α-quartz silica (space group P3_221, #154), C–P defect pair (C_O–P_Si), charge 0, spin 1/2, about C1 symmetry, nucleus: O with 2 Si at 1.61 to 1.63 Å, 2.81 Å from the atom with the most spin / HSE / site-projected net spin of p character (PAW sphere) 0.019 electrons
baddeleyite-type hafnium oxide, Mo on the Hf site, charge -1, spin 3/2, about C1 symmetry, nucleus: O with 2 Hf at 2.02 to 2.10 Å and 1 Mo at 2.11 Å, 2.11 Å from the atom with the most spin / HSE / site-projected net spin of p character (PAW sphere) 0.014 electrons